We ran DFT-r2SCAN on FePd5Cu4 [P4/mmm, no. 123] and found that its elastic constant (C11) is 193 GPa, its elastic constant (C12) is 170 GPa, its elastic constant (C13) is 161 GPa, its elastic constant (C33) is 208 GPa, its elastic constant (C44) is 101 GPa and its elastic constant (C66) is 106 GPa.
We ran DFT-r2SCAN on NbNiRuIr [Pmmm, no. 47] and found that its elastic constant (C11) is 409 GPa, its elastic constant (C12) is 224 GPa, its elastic constant (C13) is 229 GPa, its elastic constant (C22) is 432 GPa, its elastic constant (C23) is 179 GPa and its elastic constant (C33) is 451 GPa.
When La2ScPt4Ge3 [P-4m2, no. 115] is calculated with DFT-r2SCAN, the elastic constant (C11) is 164 GPa, the elastic constant (C12) is 80.9 GPa, the elastic constant (C13) is 119 GPa, the elastic constant (C33) is 151 GPa, the elastic constant (C44) is 31.7 GPa and the elastic constant (C66) is 18.7 GPa.
When AgPtTe4 [P2/m, no. 10] is calculated with r2SCAN+rVV10, the elastic constant (C11) is 76.7 GPa, the elastic constant (C12) is 45.0 GPa, the elastic constant (C13) is 28.0 GPa, the elastic constant (C22) is 127 GPa, the elastic constant (C23) is 26.7 GPa and the elastic constant (C33) is 72.6 GPa.
When CrFeRh6 [P4/mmm, no. 123] is calculated with DFT-r2SCAN, the elastic constant (C11) is 359 GPa, the elastic constant (C12) is 183 GPa, the elastic constant (C13) is 176 GPa, the elastic constant (C33) is 358 GPa, the elastic constant (C44) is 172 GPa and the elastic constant (C66) is 177 GPa.
We ran r2SCAN+U on WMoF6 [R-3, no. 148] and found that its elastic constant (C15) is -3.3 GPa.
We ran DFT-r2SCAN on HfTi4Mn5 [P4/mmm, no. 123] and found that its elastic constant (C11) is 141 GPa, its elastic constant (C12) is 20.6 GPa, its elastic constant (C13) is 57.1 GPa, its elastic constant (C33) is 148 GPa, its elastic constant (C44) is 48.4 GPa and its elastic constant (C66) is 51.4 GPa.
When Ni4Pt5 [I4/mmm, no. 139] is calculated with DFT-r2SCAN, the elastic constant (C11) is 374 GPa, the elastic constant (C12) is 129 GPa, the elastic constant (C13) is 184 GPa, the elastic constant (C33) is 325 GPa, the elastic constant (C44) is 109 GPa and the elastic constant (C66) is 61.2 GPa.
When Sr5TeSe4 [I4/m, no. 87] is calculated with r2SCAN+rVV10, the elastic constant (C16) is 11.6 GPa.
We ran DFT-r2SCAN on AgTeOF3 [P42/n] and found that its elastic constant (C16) is -2.3 GPa.
We ran DFT-r2SCAN on niobium oxynitride [C2/m, no. 12] and found that its elastic constant (C46) is -3.8 GPa.
When C10H13NOS [P-1, no. 2] is calculated with r2SCAN+rVV10, the elastic constant (C24) is 2.7 GPa, the elastic constant (C25) is 3.1 GPa, the elastic constant (C26) is 3.6 GPa, the elastic constant (C34) is 4.0 GPa, the elastic constant (C35) is -4.4 GPa and the elastic constant (C36) is -1.3 GPa.
We ran DFT-r2SCAN on EuDy2S4 [Pnma] and found that its elastic constant (C44) is 44.2 GPa, its elastic constant (C55) is 25.5 GPa and its elastic constant (C66) is 33.6 GPa.
We ran DFT-r2SCAN on W2MoAl8 [C2/m, no. 12] and found that its elastic constant (C11) is 334 GPa, its elastic constant (C12) is 92.2 GPa, its elastic constant (C13) is 62.8 GPa, its elastic constant (C22) is 282 GPa, its elastic constant (C23) is 117 GPa and its elastic constant (C33) is 286 GPa.
When YHfN2 [R-3m, no. 166] is calculated with DFT-r2SCAN, the elastic constant (C11) is 434 GPa, the elastic constant (C12) is 107 GPa, the elastic constant (C13) is 125 GPa, the elastic constant (C33) is 427 GPa, the elastic constant (C44) is 175 GPa and the elastic constant (C14) is 16.6 GPa.
We ran r2SCAN+rVV10 on LiAsF6·3H2O [P6_3mc, no. 186] and found that its elastic constant (C11) is 51.7 GPa, its elastic constant (C12) is 20.0 GPa, its elastic constant (C13) is 13.0 GPa, its elastic constant (C33) is 30.6 GPa and its elastic constant (C44) is 10.4 GPa.
When TaV6W5 [Immm, no. 71] is calculated with DFT-r2SCAN, the elastic constant (C44) is 36.3 GPa, the elastic constant (C55) is 84.5 GPa and the elastic constant (C66) is 39.6 GPa.
We ran DFT-r2SCAN on Ba8RhPdPt2 [Cmmm, no. 65] and found that its elastic constant (C11) is 42.3 GPa, its elastic constant (C12) is 11.6 GPa, its elastic constant (C13) is 17.3 GPa, its elastic constant (C22) is 39.0 GPa, its elastic constant (C23) is 18.2 GPa and its elastic constant (C33) is 39.4 GPa.
We ran DFT-r2SCAN on Ru2Al [Cmcm, no. 63] and found that its elastic constant (C44) is 97.2 GPa, its elastic constant (C55) is 165 GPa and its elastic constant (C66) is 183 GPa.
When Ag4F3 [Amm2, no. 38] is calculated with DFT-r2SCAN, the elastic constant (C44) is 8.4 GPa, the elastic constant (C55) is 16.8 GPa and the elastic constant (C66) is 27.1 GPa.
We ran DFT-r2SCAN on BaSr3Al8 [R3m, no. 160] and found that its elastic constant (C11) is 99.9 GPa, its elastic constant (C12) is 24.5 GPa, its elastic constant (C13) is 23.7 GPa, its elastic constant (C33) is 99.9 GPa, its elastic constant (C44) is 36.5 GPa and its elastic constant (C14) is -1.2 GPa.
When C13H32Br2N2O2 [P1, no. 1] is calculated with r2SCAN+rVV10, the elastic constant (C44) is 4.4 GPa, the elastic constant (C55) is 7.6 GPa, the elastic constant (C66) is 5.0 GPa, the elastic constant (C14) is -0.5 GPa, the elastic constant (C15) is 0.4 GPa and the elastic constant (C16) is -0.5 GPa.
When TmFe4Si2 [Pnnm, no. 58] is calculated with DFT-r2SCAN, the elastic constant (C44) is 61.2 GPa, the elastic constant (C55) is 118 GPa and the elastic constant (C66) is 92.9 GPa.
When Ba2Ni4CuSi4 [C2/m, no. 12] is calculated with DFT-r2SCAN, the elastic constant (C46) is -12.2 GPa.
We ran DFT-r2SCAN on La4RuGe [C2/c, no. 15] and found that its elastic constant (C46) is 1.4 GPa.
When Al2GeS4 [C2/m, no. 12] is calculated with DFT-r2SCAN, the elastic constant (C44) is 29.4 GPa, the elastic constant (C55) is 39.9 GPa, the elastic constant (C66) is 50.9 GPa, the elastic constant (C15) is 6.0 GPa, the elastic constant (C25) is -14.9 GPa and the elastic constant (C35) is -9.8 GPa.
We ran r2SCAN+rVV10 on sodium hydroxide [P2_1/m, no. 11] and found that its elastic constant (C11) is 76.3 GPa, its elastic constant (C12) is 32.2 GPa, its elastic constant (C13) is 18.3 GPa, its elastic constant (C22) is 82.7 GPa, its elastic constant (C23) is 32.0 GPa and its elastic constant (C33) is 43.1 GPa.
We ran DFT-r2SCAN on Zr3PdZn3 [Imm2, no. 44] and found that its elastic constant (C44) is 57.9 GPa, its elastic constant (C55) is 23.0 GPa and its elastic constant (C66) is 52.1 GPa.
When SrCa(SO4)2 [P-3m1, no. 164] is calculated with DFT-r2SCAN, the elastic constant (C11) is 111 GPa, the elastic constant (C12) is 54.4 GPa, the elastic constant (C13) is 40.2 GPa, the elastic constant (C33) is 90.6 GPa, the elastic constant (C44) is 34.9 GPa and the elastic constant (C14) is 18.7 GPa.
When calcium magnesium metasilicate [C2/c, no. 15] is calculated with DFT-r2SCAN, the elastic constant (C11) is 96.9 GPa, the elastic constant (C12) is 75.2 GPa, the elastic constant (C13) is 51.3 GPa, the elastic constant (C22) is 126 GPa, the elastic constant (C23) is 76.7 GPa and the elastic constant (C33) is 290 GPa.
When ottemannite tin sesquisulfide is calculated with r2SCAN+rVV10, the elastic constant (C11) is 36.0 GPa, the elastic constant (C12) is 26.4 GPa, the elastic constant (C13) is 18.0 GPa, the elastic constant (C22) is 99.8 GPa, the elastic constant (C23) is 21.6 GPa and the elastic constant (C33) is 36.7 GPa.
When C7H11NO5 [P-1, no. 2] is calculated with r2SCAN+rVV10, the elastic constant (C24) is -2.9 GPa, the elastic constant (C25) is 1.2 GPa, the elastic constant (C26) is 1.4 GPa, the elastic constant (C34) is -8.1 GPa, the elastic constant (C35) is -3.5 GPa and the elastic constant (C36) is 2.3 GPa.